Calculated properties

## GaAlSrSe₄ [#40]
rev-vdW-DF2 results
remark: doubtful
hole mass (harmonic mean over directions): 0.694 m_e

## rhombohedral KSc$_{2}$NbO$_{6}$ [No. 146]
OFR2 results
remark: doubtful
hole mass (harmonic mean over directions): 1.961 m_e

## triclinic Rb$_{2}$ScInI$_{2}$Br$_{4}$ [No. 2]
DFT-PBEsol results
hole mass (harmonic mean over directions): 0.650 m_e
shear modulus (Hill average): 4.60 GPa
Young's modulus (Hill average): 12.52 GPa
highest zone-centre vibration of the computed cell: 231.5 cm⁻¹
energy of mixing from Rb2ScInI6 and Rb2ScInBr6 in the R-3 structure: -5.185 meV/atom
Poisson's ratio (Hill average): 0.360

## rhombohedral Sr$_{4}$SnTe$_{5}$ [No. 166]
r2SCAN+rVV10 results
hole mass (harmonic mean over directions): 1.419 m_e

## TaAlF6 [Fm-3m]
WC results
hole mass (harmonic mean over directions): 0.949 m_e

## rhombohedral NaRhTe$_{2}$ [No. 166]
DFT-PBEsol results
remark: doubtful: the gap is so narrow that the bands may be inverted
hole mass (harmonic mean over directions): 0.560 m_e

## monoclinic Mg$_{2}$CdZnSe$_{3}$S [No. 8]
DFT-r2SCAN results
hole mass (harmonic mean over directions): 0.558 m_e
highest zone-centre vibration of the computed cell: 334.4 cm⁻¹
energy of mixing from Mg2CdZnSe4 and Mg2CdZnS4 in the Cm structure: -7.207 meV/atom

## monoclinic BaNbSbO$_{6}$ [No. 8]
r2SCAN+D3(BJ) results
remark: doubtful
hole mass (harmonic mean over directions): 3.617 m_e

## Ag2InAlS2Se2 [C2]
MVS results
remark: doubtful
hole mass (harmonic mean over directions): 0.854 m_e

## tetragonal CsNaMg$_{2}$P$_{2}$ [No. 99]
BEEF-vdW results
hole mass (harmonic mean over directions): 0.750 m_e

## orthorhombic SrCaPb$_{2}$O$_{6}$ [No. 26]
DFT-r2SCAN results
remark: doubtful
hole mass (harmonic mean over directions): 1.020 m_e

## tetragonal RbKAgNbO$_{4}$ [No. 82]
r2SCAN+D3(BJ)-ATM results
remark: doubtful
hole mass (harmonic mean over directions): 2.514 m_e

## rhombohedral GaAl$_{3}$SbAs$_{3}$ [No. 160]
DFT-r2SCAN results
hole mass (harmonic mean over directions): 0.205 m_e

## tetragonal Sr$_{4}$PbSe$_{5}$ [No. 87]
GLLB-SC results
hole mass (harmonic mean over directions): 0.458 m_e

## monoclinic BiInSb$_{2}$Se$_{6}$ [No. 8]
rVV10 results
remark: doubtful
hole mass (harmonic mean over directions): 0.327 m_e

## BaVSbO6 [P312]
MS1 results
hole mass (harmonic mean over directions): 1.980 m_e

## triclinic Al$_{4}$S$_{2}$Te$_{3}$Se [No. 1]
DFT-PBEsol results
remark: doubtful
hole mass (harmonic mean over directions): 0.545 m_e

## orthorhombic BaLaCuS$_{2}$Te [No. 63]
DFT-PBEsol results
hole mass (harmonic mean over directions): 0.517 m_e
highest zone-centre vibration of the computed cell: 265.9 cm⁻¹

## trigonal Al$_{2}$BP$_{2}$As [No. 156]
DFT-PBEsol results
hole mass (harmonic mean over directions): 0.279 m_e
shear modulus (Hill average): 55.12 GPa
Young's modulus (Hill average): 138.5 GPa
elastic constant C11: 168.4 GPa
elastic constant C12: 50.67 GPa

## orthorhombic Li$_{2}$GeSe$_{3}$ [No. 44]
BLYP results
hole mass (harmonic mean over directions): 1.123 m_e
shear modulus (Hill average): 12.35 GPa
Young's modulus (Hill average): 31.95 GPa
Poisson's ratio (Hill average): 0.293
longitudinal speed of sound in a polycrystal: 3.469 km/s

## tetragonal BaMgO$_{2}$ [No. 129]
PBEsol+D3(BJ) results
remark: doubtful
hole mass (harmonic mean over directions): 1.436 m_e

## LiLuRuH6 [F-43m]
HLE16 results
remark: doubtful
hole mass (harmonic mean over directions): 7.975 m_e

## monoclinic KNaIn$_{2}$I$_{2}$Br$_{2}$ [No. 10]
DFT-r2SCAN results
hole mass (harmonic mean over directions): 0.839 m_e
highest zone-centre vibration of the computed cell: 148.0 cm⁻¹

## monoclinic SiSe$_{2}$O$_{6}$ [No. 14]
optPBE-vdW results
remark: doubtful
hole mass (harmonic mean over directions): 3.901 m_e